Computed values

Calculations on interstitial C in monoclinic ZrO2 [P21/c] (charge +1, spin 1/2, about C1 symmetry, nucleus: Zr with 7 O at 2.08 to 2.24 Å and 1 C at 2.39 Å, 2.39 Å from the atom with the most spin) with HSE (remark: this charge is never the stable one; the isotropic part is numerically unsure by about 3 MHz; the isotropic part lacks core polarization) yield a zirconium-91 principal hyperfine coupling (smallest in magnitude) of 13.7 MHz, a zirconium-91 principal hyperfine coupling (intermediate in magnitude) of 28.8 MHz and a ⁹¹Zr principal hyperfine coupling constant of largest magnitude of 32.5 MHz. With HSE, we obtain for Cu on Hf's site in HfZrO4 [Pc] (polar orthorhombic phase, Hf and Zr in alternate (001) planes, charge +1, spin 2, about C1 symmetry, nucleus: Zr with 7 O at 2.04 to 2.30 Å, 3.62 Å from the atom with the most spin) (remark: hardly checked against measurements for such a metal; this charge is never the stable one; a lower, rearranged state exists; the isotropic part is numerically unsure by about 3 MHz; the isotropic part lacks core polarization) a zirconium-91 principal hyperfine coupling (smallest in magnitude) of -2.20 MHz, a zirconium-91 principal hyperfine coupling (intermediate in magnitude) of -2.44 MHz and a ⁹¹Zr principal hyperfine coupling constant of largest magnitude of -4.56 MHz. With HSE, we obtain for a vacancy on the zirconium sublattice in zirconium(IV) silicate [I41/amd] (charge -3, spin 1/2, about Cs symmetry, nucleus: Zr with 8 O at 1.97 to 2.38 Å, 2.37 Å from the atom with the most spin) (remark: this charge is never the stable one; the state is in doubt; the isotropic part is numerically unsure by about 3 MHz; the isotropic part lacks core polarization) a zirconium-91 principal hyperfine coupling (smallest in magnitude) of 7.35 MHz, a zirconium-91 principal hyperfine coupling (intermediate in magnitude) of 7.90 MHz and a ⁹¹Zr principal hyperfine coupling constant of largest magnitude of 8.66 MHz.